Calculated properties

- Mg2ZnCl6 in C2/m, sheet, 1 layer: r²SCAN+D3(BJ) ionization energy 8.45 eV
- Ge2O8SiZr (010) in Cmmm, No. 65, 9.6 Å thick: HSE06@PBE ionization energy 8.22 eV
- PbSnS2 in C2/m, (100) surface, 8.2 Å film: DFT (PBE) ionization energy 4.60 eV
- zinc-blende AlAs in F-43m, (110) surface, 10.1 Å film: HSE06+D3(BJ) ionization energy 5.81 eV; vs experimental value: AlAs (F-43m): ionisation energy = 6 eV
- SbScSe2Te in R3m, No. 160, two-dimensional crystal, 1L nanosheet: PBE+D3(BJ) (remark: doubtful) ionization energy 5.58 eV
- Cd5S4Se in R3m, (11-20) surface, 8.3 Å film: PW91 ionization energy 5.86 eV
- B1 AlN (001), 10.1 Å thick: PBEsol+D3 ionization energy 4.96 eV; vs experimental value: AlN (P63mc): ionisation energy = 9.5 eV (air-exposed epitaxial film, unchanged after sputter and anneal, synchrotron ARUPS)
- Sb2Te3, two-dimensional crystal, at an in-plane biaxial strain of -2%: PW91 ionization energy 4.85 eV